Calculated properties

Within GGA-PBEsol, purple plague (AuAl2) (space group Fm-3m) (+0.8% biaxial strain in the (110) plane) is found to have a density of 7.651 g/cc, a mean nearest-neighbour distance of 2.602 Å, a min. Au–1NN distance of 2.602 Å, a longest Au–X distance (X = first-shell neighbor) of 2.610 Å and a strain along the (110) plane normal of -0.892 %. In the lab, unstrained AuAl2 (C1, Fm-3m) shows a density of 7.5 g/cm³.